First-principles data

With rev-vdW-DF2, we obtain for VNbO5 (space group P4/nmm) a hole eff. mass (directional harmonic avg.) of 2.342 m0. With r2SCAN, we obtain for Mg3MoN4 (space group Pmn21) (+0.75% biaxial strain in the (010) plane) (remark: doubtful: the result may have an error that comes from the set-up or the analysis) a hole eff. mass (directional harmonic avg.) of 1.711 m0.